| Crystal | Space group | Case | Functional | Remark | Result |
|---|---|---|---|---|---|
| Sb adatom on free-standing monolayer 2H-MoTe$_2$ | - | - | hybrid DFT (HSE06) | not checked against measurements | formation energy in the neutral charge state (μ_Sb from bulk Sb) 2.41 eV |
| baddeleyite (zirconia) | - | nearest-neighbor Cl$_\text{O}$–N$_\text{O}$ pair, O site (3 × Zr, 2.05–2.16 Å) + O site (4 × Zr, 2.15–2.27 Å), q = 0 | DFT (r2SCAN) | such values missed their lab check, which had only other elements | initial-state Zr 3d BE shift vs. pristine bulk (one atom, 1.5 Å from defect center) -0.26 eV; initial-state Zr 3d ΔBE referenced to the defect-free host (1 atom, distance to defect center 2.9 Å, algebraic minimum over 2 nonequivalent sites at that distance) -0.28 eV; initial-state Zr 3d core-level shift (CLS, binding-energy scale) from pristine bulk for one atom in the shell 2.9 Å from the defect center, higher in value of the shell's 2 site classes 0.23 eV; initial-state Zr 3d BE shift vs. pristine bulk (one atom, 3.1 Å from defect center) -0.28 eV; initial-state Zr 3d BE shift vs. pristine bulk (one atom, 3.3 Å from defect center) 0.14 eV; initial-state Zr 3d BE shift vs. pristine bulk (one atom, 3.6 Å from defect center) -0.35 eV |
| OH-terminated amorphous SiO$_2$ (4.1 OH nm⁻²) | - | tetrakis(dimethylamido)zirconium adsorbed on a full inhibitor layer of (dimethylamino)trimethylsilane (bound by SiMe3(NMe2) + H* → SiC3H9* + C2H7N; 2.8 per nm²), less one molecule per cell,, 1.45 nm² supercell | r2SCAN+rVV10 | one patch of a glass that a learned potential made; the slab has a lower form | shortest distance from the molecule's H to the surface's Si 2.93 Å; precursor Zr height above the top non-hydrogen atom of the undisturbed layer 1.9 Å; net QTAIM (Bader) charge of the adsorbed species 0.02 e |
| a Ge dangling bond (backed by two Ge and one O) near the interface of GeO2 on Ge(001) | - | 0.9 Å into the Ge from interface 1, total charge 0, reaction: Ge-H → bare Ge + H on a nearby anion | DFT (r2SCAN) | one path at one site in one model; only H's modes are counted; not checked against measurements | zero-point energy of the transition state minus that of the reactant state, with hydrogen -0.081 eV; ZPE(TS) − ZPE(initial state), D isotope -0.057 eV; zero-point shift of the backward barrier, protium -0.135 eV; ΔZPE‡_rev (D) -0.096 eV; ΔZPE of reaction for H 0.054 eV; reaction-energy shift from zero-point motion for ²H 0.039 eV |
| gas-phase ion-pair formation e⁻ + ZnCl2(SMe2) → ZnCl2⁻ + Me2S⁺ + e⁻ | - | - | r2SCAN-D4//ωB97X-D3(BJ) | not checked against measurements | thermochemical onset at 0 K 8.01 eV |
| a shorted capacitor of wurtzite Al0.75Y0.25N (0001) between N-ended TaN(111) electrodes | - | 8 cation planes thick, ordered alloy with zigzag chains of the rarer cation, rock-salt TaN strained to fit the film, abrupt single-domain model, at the interface that the polarization points toward | r2SCAN+rVV10 | not checked against measurements; the electrode is strained by up to 7.8%; an electrode reconstructed | height of the first electrode layer above the film's outermost cations 1.99 Å; vertical buckling in the electrode's terminating layer at the interface 0.30 Å; areal Bader charge density of the nearer half of the electrode -4.54 e/nm²; average atoms-in-molecules (AIM) charge q(N) of the film's outermost nitrogen -2.27 e; maximum N–cation rumpling at the film's termination (positive for N outward) -0.41 Å |
| the reaction Ti(N(CH3)2)4* + H* → Ti(N(CH3)2)3* + HN(CH3)2* on Al-terminated γ-TiAl(110) | - | - | optB88-vdW//rev-vdW-DF2 | this method puts whole depositions too far uphill | ΔE of reaction with adsorbates at infinite separation -0.79 eV |
| Mo at the coincidence interface of Ru(0001) with Al-terminated α-Al2O3(0001) | - | solute coverage 1 atom per 0.76 nm², 3:1 coincidence cell, 30° rotation, Al$_2$O$_3$ strained -1.6% and -1.6% | RPBE | the same calculation in r2SCAN missed its lab check; an idealized interface, with no sites tried inside the Al2O3; the cell's two interfaces act on each other across the thin layer | Rice-Wang change in cleavage work per impurity atom (negative when embrittling), impurity left on the Ru side of the cleaved interface 0.02 eV |
| interstitial O in amorphous InGaZnO4 (cooled at 3 K/ps) | - | at a site where it rests at charge 0 as a peroxide ion, with O bonded to In at 2.19 Å, In at 2.22 Å, Zn at 2.26 Å, and O bonded to Ga at 2.10 Å, Zn at 2.11 Å, Fermi level at the conduction band minimum, against ½O2 | DFT (r2SCAN) | a learned potential made the glass; not checked against measurements, and a related check on crystals missed; a single hole may be bound too weakly; one site in one model | formation energy of the defect in the -1 charge state 0.06 eV |
| isolated neutral Li–Mn atom pair | - | lowest state found, a positive value means Mn is the positive end of the dipole | scalar-relativistic r2SCAN | - | electric dipole moment at an internuclear distance of 0.3 Å 1.85 D; electric dipole moment at an internuclear distance of 0.35 Å 1.99 D; electric dipole moment at an internuclear distance of 0.4 Å 2.18 D; electric dipole moment at an internuclear distance of 0.45 Å 2.33 D; electric dipole moment at an internuclear distance of 0.5 Å 2.49 D; electric dipole moment at an internuclear distance of 0.6 Å 2.66 D |
| N on O's site in amorphous Ga-Zn oxide (Ga:Zn = 2:1) | - | at an O site originally bonded to Ga at 1.82 Å, Ga at 1.84 Å, Zn at 1.95 Å | DD-PBE0 | a learned potential made the glass; not checked against measurements, and a related check on crystals missed; one site in one model | (-/+) transition level below the conduction band 1.86 eV; (-/+) transition level above the valence band 2.76 eV |
| bare NiSi(010), in the setting Pnma, whose b is the shortest axis | - | Si atom (in Br3Si; bonded to 3 Br, and to Si of the surface) of reacted SiBr4 (split into Br3Si (on Ni and Si) and Br (on Si)), coverage 0.89 per nm² | r2SCAN on r2SCAN+rVV10 geometries | the thin slab distorts; the surface is metastable, as it has a lower form; other products may be lower | Si Bader charge (ground state) 1.53 e; final-state Bader charge of Si, including the core-hole charge 0.60 e; number of electrons gained by the adsorbate on core-hole formation from Bader analysis, which overestimates the charge transfer 0.86 |
| O vacancy near the o-Hf$_{0.5}$Zr$_{0.5}$O$_2$(100)/a-SiO$_2$ interface | - | 1.8 Å into the amorphous SiO2 from interface 1, total charge 0, reaction: Si-Si + H2O → Si-OH + H-Si | r2SCAN+rVV10 | one path at one site in one model; the bonds that change differ from those named; not checked against measurements | energy barrier from the initial state to the transition state 2.16 eV; reverse reaction barrier 1.79 eV; energy of reaction (final minus initial state) 0.36 eV |
| clean Ru(0001) | - | reaction Hf(NMe2)4 → C8H23HfN4* + H* (by C-H scission; Hf(NMe2)4 = tetrakis(dimethylamido)hafnium) at a full inhibitor layer of benzaldehyde (bound by benzaldehyde → C7H5O* + ½ H2; 2.5 per nm²), 1.57 nm² supercell | r2SCAN+rVV10 | not checked against measurements; the inhibitors move aside, over an unknown barrier | TS energy relative to separated reactants -0.53 eV; activation energy from the adsorbed state 0.40 eV; shift of the transition-state energy by the inhibitor, inhibited less uninhibited surface, each at its best site 3.04 eV; energy change of reaction from isolated reactants to adsorbed products -1.21 eV |
| unsupported (111) nanosheet comprising 5 cationic layers of orthorhombic Pbcn-HfO$_2$ | - | reference cell for hkl: 4.9 × 5.7 × 5.2 Å, O → NH substitutions per face: 2 per 48 Å² | LDA on r2SCAN+rVV10 geometries | not checked against measurements | bulk energy of the parent phase with respect to monoclinic P21/c bulk 184.9 meV per cation |
| interstitial hydrogen in amorphous indium gallium zinc oxide (In:Ga:Zn = 4:1:1) | - | in charge state +1, bonded as H–O(Zn)(In)2 with O–Zn 2.08 Å and O–In 2.17, 2.31 Å, next O 1.64 Å from H | DFT (r2SCAN) | a learned potential made the glass; this method's wavenumbers just missed their lab check | harmonic O–H stretch wavenumber 2860 cm^-1; O–H bond distance 1.009 Å; H Bader charge 0.61 e |
| clean Rh(111) | - | surface Rh atom (bonded to 9 Rh, and to Cl and W of the adsorbate; 0.1 Å above the adsorbate-free surface's top heavy atom; one of 2 alike) beside reacted WCl6 (split into Cl5W (on Rh) and Cl (on Rh)), at a coverage of 1.01/nm² | r2SCAN ΔSCF on r2SCAN+rVV10 geometries | its lab check passed, but had no case like this; other products may be lower | Rh 3d5/2 binding energy (referenced to the Fermi level, calibrated to one measured line) 307.09 eV; Rh 3d5/2 CLS relative to the substrate component -0.13 eV; Rh 3d5/2 BE shift from the substrate line (initial-state part only) -0.23 eV; final-state contribution to the Rh 3d5/2 core-level shift relative to the substrate peak 0.10 eV |
| a-Si$_3$N$_4$ with 4.3 NH$_2$/nm² and 4.3 NH/nm² | - | reaction NMe3 → C3H9N* (in which the surface's N-Si bond parts; NMe3 = trimethylamine), lateral cell area 1.16 nm², under 10 Pa of gas | transition-state theory on ωB97M-V//r2SCAN+rVV10 | r2SCAN+rVV10 missed its lab check on sticking probabilities; its edge-sharing tetrahedra may be unusually reactive; one patch of a glass that a learned potential made; other bonds change too; the slab has a lower form | log10(k_−1/s⁻¹) for the reverse step at 250 °C 2.7 |
| zinc-blende boron phosphide | F-43m, no. 216 | boron-site zinc | DFT (r2SCAN) | this charge state isn't settled | Bader charge on Zn for defect charge state q = 0 0.47 e |
| 4H-SiC(000$\bar{1}$) with bilayer-height steps and H termination away from the reaction site | - | reaction H2O(g) → OH* + H* (dissociative adsorption; OH goes to the Si atom and H to the C atom) at an atom of a step's edge and a top atom bonded to it (bare Si and bare C), 2.62 nm² surface cell | transition-state theory on RPBE//r2SCAN+rVV10 | r2SCAN+rVV10 missed its lab check on barriers | lg(r/s⁻¹) per free surface site, gas → TS, 1 Torr, 1100 °C 3.0; lg(r/s⁻¹) per free surface site, gas → TS, 1 Torr, 1350 °C 2.9; lg(r/s⁻¹) per free surface site, gas → TS, 1 Torr, 1600 °C 2.9 |
| the gas-phase dissociative electron attachment e⁻ + HfFCl → HfF⁻ + Cl | - | - | CCSD(T)//ωB97X-D3(BJ) | not checked against measurements; spin-contaminated | thermochemical onset at 0 K 4.86 eV |
| wet chemical oxidation of the Si-Si bond in silicon (cluster model SiH(SiH$_3$)F-SiH$_3$) by aqueous HO$_2$⁻ | - | 1 M etchant, +3 explicit H2O, multi-step oxidation | PBE0-D3(BJ)/SMD//B3LYP-D4 | this method missed its lab check; the change with temperature is unreliable; rough, as its top isn't a saddle | common logarithm of the transition-state theory (TST) rate per bond per second in 1 molar etchant at 80 °C 7.4 |
| regular O atom near the a-Al$_2$O$_3$/a-InGa$_3$Zn$_2$O$_8$ interface | - | 2.8 Å into the amorphous InGa3Zn2O8 from interface 2, total charge +1, reaction: O-H → H on another O, sought towards the channel's middle | HISS | one path at one site in one model; not checked against measurements | energy barrier from the initial state to the transition state 0.40 eV |
| short-circuited Ni(001)/Hf$_{0.5}$Zr$_{0.5}$O$_2$(001)/Ni(001) capacitor with the film in the ferroelectric Pca2_1 phase | - | 8 cation planes thick, ordered alloy, fcc Ni strained to fit the film, abrupt single-domain model, polarization counted from cubic fluorite, at the interface that the polarization points toward | r2SCAN+rVV10 | not checked against measurements | height of the first electrode layer above the film's outermost cations 2.28 Å; vertical buckling in the electrode's terminating layer at the interface 0.48 Å; areal Bader charge density of the nearer half of the electrode -1.23 e/nm²; mean magnetic moment in the electrode's first plane 0.63 μB; average atoms-in-molecules (AIM) charge q(O) of the film's outermost oxygen -1.26 e; maximum O–cation rumpling at the film's termination (positive for O outward) 0.57 Å |
| gas-phase reaction As(OSiMe3)3 → As(OSiMe3)2 + OSiMe3 | - | - | ωB97M-V//PBE0-D3(BJ) | not checked against measurements | bond dissociation enthalpy at 298 K 398.6 kJ/mol; G(products) − G(reactants) at 298 K and 1 bar 335 kJ/mol; G(products) − G(reactants) at 500 K and 1 bar 290 kJ/mol; G(products) − G(reactants) at 700 K and 1 bar 246 kJ/mol |
| the aqueous cleavage of the Ge-O bond of Ge(OH)3-OGeH3 (a cluster model of GeO2) by HCl | - | 3 further explicit waters, etchant at 1 mol/L, its parts already together, associative path | r2SCAN-D4/SMD//B3LYP-D4 | this method missed its lab check; the change with temperature is unreliable | log10 of the pseudo-first-order Eyring rate constant per bond in s⁻¹ at 80 °C and 1 mol/L preassociated etchant 6.7 |
| AsH$_3$ adsorbed on F-terminated Si(100)-(2×1) with one F per dimer atom | - | molecularly adsorbed at 0.85 per nm² | RPBE-D3//r2SCAN+rVV10 | not checked against measurements | E$_{slab}$+ads − E$_{slab}$ − E$_{ads}$,free -0.17 eV |
| one Li atom on free-standing monolayer 1T-HfS2 with two S vacancies, one in each face and as close as they can be | - | where it lands | r2SCAN+rVV10 | - | net Bader charge of Li 0.91 e; Hirshfeld spin moment of Li 0.01 Bohr magnetons; total magnetic moment 1 Bohr magnetons; shortest Li–S distance d$_{min}$ 2.36 Å |
| an isolated pair of neutral H and Lu atoms | - | lowest electronic state found, spin-unrestricted | scalar-relativistic ωB97M-V | unlike r2SCAN's | net number of unpaired electrons at 0.5 Å 0.00 |
| an isolated pair of neutral Mg and Si atoms | - | lowest electronic state found, relative to the separate atoms | scalar-relativistic Hartree-Fock | not checked against measurements | interatomic potential at 0.1 Å 12426.8 eV; interatomic potential at 0.125 Å 8729.2 eV; interatomic potential at 0.15 Å 6445.8 eV; interatomic potential at 0.2 Å 3815.4 eV; interatomic potential at 0.25 Å 2405.8 eV; interatomic potential at 0.3 Å 1597.7 eV |
| second transition state (TS2) in the mechanism by which HF cleaves the Si–Ge bond of SiH(OH)$_2$-GeH$_3$ (a cluster representing SiGe) in water | - | 3 further explicit waters, etchant at 1 mol/L, associative path; at this point: Si-Ge breaks | ωB97M-V/SMD//B3LYP-D4 | - | Wiberg bond order between the central Si and the leaving Ge 0.24; intrinsic atomic orbital partial charge on the central silicon atom 1.66 e; leaving Ge atom charge (IAO) -0.36 e |
| Al(CH3CH(CH2)CH3)(CH3O) adsorbed on Al-terminated Al3Ta(110) | - | - | optB88-vdW//rev-vdW-DF2 | the same calculation in rev-vdW-DF2 missed its lab check | ΔE$_{form}$ (ref. Al(s), CH$_4$(g), H$_2$O(g), H$_2$(g)) 1.08 eV |